Calculated properties

fluorosilicate glass (SiOF) with 7% F (modelled as Si36F8O68), one Kr atom, at one cell's bottleneck, in a ring of 11 Si and 11 O atoms, centred 2.11 Å from the nearest atom of the undisturbed glass, closest contact Kr to O 2.88 Å, at the transition state by r²SCAN+rVV10 (remark: the glass is a bond-switching model) → Kr Bader charge 0.02 e, Δr_max of the host atoms 0.95 Å, energy cost of deforming the glass 0.66 eV
silicon oxycarbide (amorphous, 9 at% C, 0 at% H, model formula Si42C10O64), one Kr atom, transition state, bottleneck of one cell, ring atoms: 12 Si, 1 C and 11 O, center to nearest atom of unperturbed glass: 2.78 Å, shortest contact: 2.90 Å for Kr–O by r²SCAN+rVV10 (remark: the glass is a bond-switching model) → Kr Bader charge 0.02 e, Δr_max of the host atoms 0.14 Å, energy cost of deforming the glass 0.05 eV
organosilicate glass (SiCOH) with two methyl groups to three Si (modelled as Si27C18O45H54), one Kr atom, at one cell's lowest site, centred 3.06 Å from the nearest atom of the undisturbed glass, closest contact Kr to H 3.27 Å, at rest by r²SCAN+rVV10 (remark: the glass is a bond-switching model) → Kr Bader charge 0.01 e, Δr_max of the host atoms 0.38 Å, energy cost of deforming the glass 0.01 eV
hydrogenated amorphous silicon carbonitride (SiCN:H) with 21% H (modelled as Si46N32C26H28), one Kr atom, at one cell's lowest site, centred 1.69 Å from the nearest atom of the undisturbed glass, closest contact Kr to H 2.55 Å, at rest by r²SCAN+rVV10 (remark: the glass is a bond-switching model; bonds of the glass change; counted from a lower form of the glass) → Kr Bader charge 0.00 e, Δr_max of the host atoms 3.23 Å, energy cost of deforming the glass 0.01 eV
amorphous SiBCN with 8% H (modelled as Si28B24N54C8H10), one Kr atom, at one cell's bottleneck, in a ring of 3 Si, 4 B, 1 C and 6 N atoms, centred 1.44 Å from the nearest atom of the undisturbed glass, closest contact Kr to H 2.46 Å, at the transition state by r²SCAN+rVV10 (remark: the glass is a bond-switching model; bonds of the glass change) → Kr Bader charge -0.01 e, Δr_max of the host atoms 1.19 Å, energy cost of deforming the glass 2.04 eV
hydrogenated amorphous SiC with 42 atomic percent hydrogen (simulated as Si40C44H60), one Kr atom, transition state at a single cell's bottleneck: centre to nearest atom of the empty glass 1.01 Å, shortest guest–glass separation Kr···H 2.29 Å by r²SCAN+rVV10 (remark: the glass is a bond-switching model) → Kr Bader charge 0.00 e, Δr_max of the host atoms 1.43 Å, energy cost of deforming the glass 1.94 eV
glassy ZrO2, one Kr atom, guest stationary in the most stable position of one cell, its centre 1.62 Å from the nearest atom of the empty glass, nearest guest–host pair Kr–O at 2.70 Å by r²SCAN+rVV10 (remark: a learned potential made the glass; bonds of the glass change) → Kr Bader charge 0.00 e, Δr_max of the host atoms 1.51 Å, energy cost of deforming the glass 1.30 eV, locked-in strain energy following removal of the guest species 0.16 eV
a-SiO2 (1 OH per 6 Si, Si36O75H6 supercell), one Kr atom, guest stationary in the most stable position of one cell, its centre 3.53 Å from the nearest atom of the empty glass, nearest guest–host pair Kr–O at 3.55 Å by r²SCAN+rVV10 (remark: the glass is a bond-switching model) → Kr Bader charge 0.01 e, Δr_max of the host atoms 0.03 Å, energy cost of deforming the glass 0.00 eV
glassy Si3N4, one Kr atom, saddle-point configuration at one amorphous cell's Si7N7 ring bottleneck, nearest atom 1.59 Å from the center in the gas-free matrix, minimum penetrant–matrix distance Kr–N 2.48 Å by r²SCAN+rVV10 (remark: a learned potential made the glass; bonds of the glass change) → Kr Bader charge -0.02 e, Δr_max of the host atoms 1.96 Å, energy cost of deforming the glass 7.06 eV, locked-in strain energy following removal of the guest species 3.66 eV
glassy HfO2, one Kr atom, guest stationary in the most stable position of one cell, its centre 0.35 Å from the nearest atom of the empty glass, nearest guest–host pair Kr–O at 2.79 Å by r²SCAN+rVV10 (remark: a learned potential made the glass; bonds of the glass change) → Kr Bader charge 0.01 e, Δr_max of the host atoms 3.40 Å, energy cost of deforming the glass 2.08 eV, locked-in strain energy following removal of the guest species 1.64 eV